When NaYAsBr (R3m) (biaxially strained by -1% in the (0001) plane) is calculated with DFT (PBE), the calculated bandgap energy is 2.23 eV.